First-principles data

L12 LuAl$_{3}$ by DFT-r2SCAN -> resistivity at 300 K 7 μΩ cm